DFT results

* gas-phase ligand exchange between Al(N(CH3)2)3 and Si2H6 yielding Al(N(CH3)2)2(SiH3) and SiH3N(CH3)2: ωB97X-D3(BJ) entropy of reaction at 298 K and 1 bar 37.3 J/(mol K), ΔZPVE from reactants to products 1.8 kJ mol⁻¹
* the gas-phase reaction WF6 + SiH3OH → W(OSiH3)F5 + HF, second reactant: a molecular model of a lone silanol, in its smallest model; surface modeled: silica: ωB97X-D3(BJ) entropy of reaction at 298 K and 1 bar -2.5 J/(mol K)
* bimolecular gas-phase exchange SiHF3 + AlH3 → SiH2F2 + AlH2F: ωB97X-D3(BJ) entropy of reaction at 298 K and 1 bar 18.1 J/(mol K), ΔZPVE from reactants to products 5.0 kJ mol⁻¹